First-principles data

At the PET-OMat-S (machine-learned potential) level, Cu2Y2Zn (P4/mbm) (remark: without LO-TO splitting) shows an ω_max(Γ) of 212 1/cm.

According to GGA-PBEsol, YLi2RbCl6 (R-3) (remark: without LO-TO splitting) has an ω_max(Γ) of 322 1/cm.

According to PET-OMat-S (machine-learned potential), Zn2Hg2SSe3 (R3m) (remark: without LO-TO splitting) has an ω_max(Γ) of 288 1/cm.

According to LDA, Ni2PtCo3Fe2 (Cmmm) (remark: without LO-TO splitting) has an ω_max(Γ) of 285 1/cm.

According to GGA-PBEsol, Pb2IrBiO6 (R-3) (remark: without LO-TO splitting) has an ω_max(Γ) of 631 1/cm.

At the MACE-MPA-0 (machine-learned potential) level, Mn3Co4Pt3 (P3m1) (remark: without LO-TO splitting) shows an ω_max(Γ) of 267 1/cm.

According to rigid-ion Morse (force field), ordered Ba0.8Sr0.2O (I4/m) (remark: without LO-TO splitting) has an ω_max(Γ) of 384 1/cm.

According to PBEsol+U, YI3 (P63/m) (constrained to the NpI3 lattice) (remark: without LO-TO splitting) has an ω_max(Γ) of 131 1/cm.

According to GGA-PBEsol, Cd2PbSSe2 (Imm2) (remark: without LO-TO splitting) has an ω_max(Γ) of 239 1/cm.

According to GGA-PBEsol, AcInOSe2 (P4/nmm) (remark: without LO-TO splitting) has an ω_max(Γ) of 443 1/cm.

At the PET-MAD-S 1.6 (machine-learned potential) level, Ti5ScN6 (C2/m) (remark: without LO-TO splitting) shows an ω_max(Γ) of 592 1/cm.

According to vdW-DF-cx, PoAsBr (P3m1) (remark: without LO-TO splitting) has an ω_max(Γ) of 206 1/cm.